DFT results

crystal  symmetry  method  result
Y6BiSb2As3  C2/m  r²SCAN+rVV10  absorption cross section per unit volume of a small sphere in water from 400 to 700 nm 11 μm²/μm³; absorption cross section per unit volume of a small sphere in water from 700 to 1350 nm 5.0 μm²/μm³
intermetallic LaYPdAg  F-43m  r²SCAN  Im ε_inter at ħω = 0.5 eV 80; Im ε_inter at ħω = 0.75 eV 26; Im ε_inter at ħω = 1 eV 17; Im ε_inter at ħω = 1.25 eV 12; Im ε_inter at ħω = 1.5 eV 7.3; Im ε_inter at ħω = 2 eV 12